Computed values

trigonal GST-427
functional: DFT-HSE06
calculated minimum vertical gap between the valence and conduction bands: 0.59 eV

SrCaFeTaO₆ in No. 4, (100)-oriented surface
functional: DFT-r2SCAN
surface energy: 1.21 J/m^2

Zr6Co2N in P21/c, (001) surface, no spin
functional: DFT-r2SCAN
surface energy: 2.02 J/m^2

SnSb₂Te₄ in No. 166
functional: DFT-HSE06
calculated minimum vertical gap between the valence and conduction bands: 0.29 eV

ScInSe₂ in No. 166
functional: r2SCAN with the gap of HSE06, with independent particles
maximum refractive index over all polarization directions at a wavelength of 1310 nm: 3.31

YCuIn2 in I4/mmm
functional: r2SCAN+rVV10
bulk modulus K: 75 GPa

AgCu₂PS₄ in No. 31, (010)-oriented surface
functional: r2SCAN+rVV10
ionisation energy: 5.36 eV

Hf4ZrC4 in P-1
functional: DFT-r2SCAN
net spin moment: 0.00 μB/atom

CaZn2O3 in Immm
functional: DFT-HSE06
atomic volume: 11.6 Å³/atom

Ba₄In₂O in No. 141
functional: DFT-r2SCAN
bulk modulus K: 32 GPa

Ga₃O₃N in No. 166
functional: G0W0 with spin-orbit coupling
calculated band gap: 3.93 eV

chalcostibite CuSbS2 in Pnma
functional: derived from AMSET without the carriers' screening of phonons (r2SCAN's bands fitted to HSE06's, with spin-orbit coupling), and from the phonons' Boltzmann equation (r2SCAN+rVV10)
n-type zT_max at 600 K with κ_lat extrapolated from 300 K: 0.854